Computed values

We ran HSE06 on the Ti<sub>Hf</sub> defect in monoclinic HfO<sub>2</sub> (charge -2, spin 1, about C1 symmetry, nucleus: Ti with 7 O at 2.14 to 2.34 Å, part of the defect and with the most spin) (remark: transition-metal guests' couplings missed their lab check; the orbital term is left out, and may be large) and found that its axial ⁴⁷Ti hyperfine coupling b (A∥ = a + 2b) is -2.96 MHz.
We ran DD-PBE0 on HSE06 geometries on Al on Ti's site next to a vacancy of O in rutile TiO2 (P42/mnm) (charge 0, spin 1/2, about C1 symmetry, nucleus: Ti with 6 O at 1.86 to 2.04 Å, 2.8 Å from the atom with the most spin) (remark: hardly checked against measurements for such a metal; the orbital term is left out, and may be large) and found that its axial ⁴⁷Ti hyperfine coupling b (A∥ = a + 2b) is 3.10 MHz.